Simulation summary

gaseous AlCl2(hmds)⁻, doublet, anion of: (bis(trimethylsilyl)amido)dichloroaluminium by ωB97X-D3(BJ) → charge on the Al atom from Hirshfeld population analysis (HPA) 0.22 e, charge on each chlorine atom by Hirshfeld partitioning -0.32 e, Hirshfeld partial charge on the hexamethyldisilazido ligand -0.55 e, integrated spin density on the Al atom (Hirshfeld partitioning) 0.68, Hirshfeld spin population on each Cl atom 0.08, Hirshfeld spin population on the bis(trimethylsilyl)amido ligand 0.17